According to r²SCAN+rVV10, La6SiSb2S3 in C2/m (remark: metallic, and in good metals electrons carry most of the heat) has a bulk-to-shear modulus ratio of 1.76, a longitudinal elastic wave velocity (vl) of 4.60 km s⁻¹, a shear wave velocity of 2.61 km s⁻¹, a Debye-averaged speed of sound of 2.91 km s⁻¹, a Debye characteristic temperature of 281 K and a glass limit of κ_lat of 0.57 W/m·K. According to r²SCAN+rVV10, CH3CsN2O in P212121 has a bulk-to-shear modulus ratio of 2.79, a longitudinal elastic wave velocity (vl) of 3.34 km s⁻¹, a shear wave velocity of 1.64 km s⁻¹, a Debye-averaged speed of sound of 1.85 km s⁻¹, a Debye characteristic temperature of 236 K and a glass limit of κ_lat of 0.68 W/m·K. At the r2SCAN meta-GGA level, SrNi2B2C in I4/mmm (remark: metallic, and in good metals electrons carry most of the heat) shows a bulk-to-shear modulus ratio of 2.08, a longitudinal elastic wave velocity (vl) of 6.57 km s⁻¹, a shear wave velocity of 3.55 km s⁻¹, a Debye-averaged speed of sound of 3.97 km s⁻¹, a Debye characteristic temperature of 522 K and a glass limit of κ_lat of 1.5 W/m·K. At the r2SCAN meta-GGA level, ScTi3Co4 in P4/mmm (remark: metallic, and in good metals electrons carry most of the heat) shows a bulk-to-shear modulus ratio of 1.72, a longitudinal elastic wave velocity (vl) of 6.37 km s⁻¹, a shear wave velocity of 3.65 km s⁻¹, a Debye-averaged speed of sound of 4.05 km s⁻¹, a Debye characteristic temperature of 502 K and a glass limit of κ_lat of 1.3 W/m·K. At the r2SCAN meta-GGA level, TiRh2Al8 in Immm (remark: metallic, and in good metals electrons carry most of the heat) shows a bulk-to-shear modulus ratio of 1.76, a longitudinal elastic wave velocity (vl) of 7.03 km s⁻¹, a shear wave velocity of 4.00 km s⁻¹, a Debye-averaged speed of sound of 4.45 km s⁻¹, a Debye characteristic temperature of 533 K and a glass limit of κ_lat of 1.4 W/m·K. At the r2SCAN meta-GGA level, Ni4AuAl5 in P4/mmm (remark: metallic, and in good metals electrons carry most of the heat) shows a bulk-to-shear modulus ratio of 2.44, a longitudinal elastic wave velocity (vl) of 5.91 km s⁻¹, a shear wave velocity of 3.04 km s⁻¹, a Debye-averaged speed of sound of 3.41 km s⁻¹, a Debye characteristic temperature of 436 K and a glass limit of κ_lat of 1.2 W/m·K. According to r²SCAN+U, SrCrSn(PO4)3 in R-3 has a bulk-to-shear modulus ratio of 1.08, a longitudinal elastic wave velocity (vl) of 5.85 km s⁻¹, a shear wave velocity of 3.77 km s⁻¹, a Debye-averaged speed of sound of 4.14 km s⁻¹, a Debye characteristic temperature of 526 K and a glass limit of κ_lat of 1.4 W/m·K. At the r2SCAN meta-GGA level, La2Cu3AuAl4 in P-4m2 (remark: metallic, and in good metals electrons carry most of the heat) shows a bulk-to-shear modulus ratio of 2.27, a longitudinal elastic wave velocity (vl) of 4.66 km s⁻¹, a shear wave velocity of 2.45 km s⁻¹, a Debye-averaged speed of sound of 2.74 km s⁻¹, a Debye characteristic temperature of 305 K and a glass limit of κ_lat of 0.74 W/m·K. According to r2SCAN meta-GGA, Mn4FeGe in Cmmm (remark: metallic, and in good metals electrons carry most of the heat) has a bulk-to-shear modulus ratio of 1.79, a longitudinal elastic wave velocity (vl) of 5.03 km s⁻¹, a shear wave velocity of 2.85 km s⁻¹, a Debye-averaged speed of sound of 3.17 km s⁻¹, a Debye characteristic temperature of 397 K and a glass limit of κ_lat of 1.1 W/m·K. According to r2SCAN meta-GGA, Zr2W4Al3C3 in C2/c (remark: metallic, and in good metals electrons carry most of the heat) has a bulk-to-shear modulus ratio of 1.65, a longitudinal elastic wave velocity (vl) of 6.03 km s⁻¹, a shear wave velocity of 3.49 km s⁻¹, a Debye-averaged speed of sound of 3.87 km s⁻¹, a Debye characteristic temperature of 477 K and a glass limit of κ_lat of 1.2 W/m·K. At the r2SCAN meta-GGA level, BiGaF6 in R-3 shows a bulk-to-shear modulus ratio of 0.97, a longitudinal elastic wave velocity (vl) of 2.92 km s⁻¹, a shear wave velocity of 1.92 km s⁻¹, a Debye-averaged speed of sound of 2.10 km s⁻¹, a Debye characteristic temperature of 257 K and a glass limit of κ_lat of 0.63 W/m·K. According to r2SCAN meta-GGA, Ta3VMo8 in Immm (remark: metallic, and in good metals electrons carry most of the heat) has a bulk-to-shear modulus ratio of 2.21, a longitudinal elastic wave velocity (vl) of 5.84 km s⁻¹, a shear wave velocity of 3.10 km s⁻¹, a Debye-averaged speed of sound of 3.46 km s⁻¹, a Debye characteristic temperature of 410 K and a glass limit of κ_lat of 1.1 W/m·K.